At the ωB97M-V//r2SCAN+rVV10 with a CCSD(T) cluster correction level, the etch step (*Si)SiH2Cl + HF(g) → *SiH + SiH2ClF(g) (HF breaking the last Si-Si back bond) on Si(111) with one H bonded to every outermost Si atom (A = 1.15 nm² per surface cell) (remark: not checked against measurements) shows an adsorption energy of the unreacted molecule (negative = exothermic) of -0.21 eV, a reaction energy ΔE = E(separated products) − E(separated reactants) of -1.06 eV, a reaction energy to the adsorbed products, referenced to the separated reactants, excluding desorption of -1.27 eV and a reaction energy of the product desorption step of 0.21 eV.

According to RPBE//r2SCAN+rVV10, the etch step (*O)SiF3 + HCl(g) → *OH + SiClF3(g) (HCl breaking the last Si-O back bond; once the site has reacted with 1 HF) on hydroxylated α-quartz SiO2(0001) surface with a geminal silanol density of 9.7 OH/nm² (A = 1.44 nm² per surface cell) (remark: not checked against measurements) has an adsorption energy of the unreacted molecule (negative = exothermic) of 0.05 eV, a reaction energy ΔE = E(separated products) − E(separated reactants) of -0.62 eV, a reaction energy to the adsorbed products, referenced to the separated reactants, excluding desorption of -0.33 eV and a reaction energy of the product desorption step of -0.28 eV.